Calculated properties

FeNi₂O₆Sb (R3, rhombohedral); r²SCAN+U; min. optical phonon freq. (Γ point) 169 cm-1
HgMg₂Te₃ (Cc, monoclinic); r²SCAN+rVV10; min. optical phonon freq. (Γ point) 24 cm-1; maximum phonon frequency ω_max at Γ (with NAC) 280 cm-1
GeK₄Se₄ (Pnma, orthorhombic); r²SCAN+rVV10; min. optical phonon freq. (Γ point) 31 cm-1; maximum phonon frequency ω_max at Γ (with NAC) 297 cm-1; 1/ε∞ − 1/ε_0 0.1441
wurtzite MgTe (P6₃mc, hexagonal); r²SCAN+rVV10; min. optical phonon freq. (Γ point) 40 cm-1; maximum phonon frequency ω_max at Γ (with NAC) 291 cm-1; average frequency of the IR-active modes 241 cm-1